Calculated properties

crystal	symmetry	case	functional	remark	CBM depth below vacuum [eV]
ordered HfS₁.₅Se₀.₅	No. 6	two-dimensional crystal, 3L	optB88-vdW	doubtful	5.3
zinc diphosphide (ZnP₂)	No. 33	(100) slab, 9.2 Å thick film	HSE06	-	3.3
Al₅NAs₄	No. 8	(010) slab, 3.8 Å thick film	LDA	-	3.6
In₂Cd₂O₅	No. 160	(112̄0) slab, 7.1 Å thick film	r2SCAN+D3(BJ)	-	4.9
ZrIn₂F₆	No. 12	(010) slab, 3.9 Å thick film	BEEF-vdW	-	3.2
Sn₂BeMgAs₄	No. 82	(100) slab, 8.7 Å thick film	r2SCAN+D3(BJ)	-	3.9
FrKI2	R-3m	(10-10) surface, 12.0 Å film	HSE06	-	1.9
Cs₂GeF₂Cl₄	No. 139	(100) slab, 10.5 Å thick film	LDA	-	3.8
Sc2MoO6	P42/mnm	(001) surface, 4.6 Å film	SCAN+rVV10	-	2.4
AuSrAs	No. 187	(112̄0) slab, 8.9 Å thick film	N12-SX	doubtful: this k-mesh is coarse for a metal	2.9
Ga₂GeS	No. 122	(110) slab, 4.0 Å thick film	PBEsol	-	3.8
Sr₂TeBr₂	No. 166	two-dimensional crystal, 3L	HSE06+D3	-	2.7
CsI₄	No. 14	(001) slab, 20.4 Å thick film	HSE06	-	3.4
SnAgSb	No. 216	(110) slab, 7.1 Å thick film	r²SCAN	-	4.3
ordered Ba₀.₅Sr₀.₅Te	No. 160	(112̄0) slab, 9.4 Å thick film	r²SCAN	-	2.2
ZnTa2O6	Imm2	(100) surface, 11.3 Å film	PBEsol	-	3.4
Ge2SeTe	R3m	sheet, 1 layer	HSE06	doubtful	3.2
PbSr₄Se₅	No. 87	(100) slab, 9.8 Å thick film	BEEF-vdW	-	2.4
ordered PbS₀.₇₅Se₀.₂₅	No. 11	(010) slab, 10.5 Å thick film	HISS+SOC	-	4.0
GaNiAg₂F₈	No. 65	(010) slab, 11.1 Å thick film	HSE06	doubtful	7.6
AlNbO4	I41md	(100) surface, 9.7 Å film	PBEsol	-	5.5
lead polonide (PbPo)	No. 225	(001) slab, 6.6 Å thick film	HSE12s	-	3.4
InAlO3	R3c	(11-20) surface, 5.1 Å film	r2SCAN+D3(BJ)-ATM	-	4.4
Rb2VF2Cl4	C2/m	(110) surface, 5.6 Å film	PBEsol	-	5.1
ScSr₂O₃F	No. 129	(100) slab, 4.0 Å thick film	r²SCAN	-	1.0
InAlS2Se	Cmc21	sheet, 2 layers	SCAN+rVV10	-	4.6
InRbP	No. 12	(010) slab, 6.2 Å thick film	r2SCAN+rVV10+SOC	-	2.6
ScClI₂	No. 12	two-dimensional crystal, 2L	HSE06+D3	-	3.6
SnPb₄S₃Se₂	No. 8	(010) slab, 8.4 Å thick film	vdW-DF-cx	-	3.4
PuK₂Cl₆	No. 12	(110) slab, 11.7 Å thick film	HSE06	-	4.9
Sn₃S₄Se₂	No. 12	two-dimensional crystal, 2L	HSE06@PBE	-	5.0
Pb3SnSSe3	Cm	(010) surface, 8.5 Å film	PBEsol	-	3.6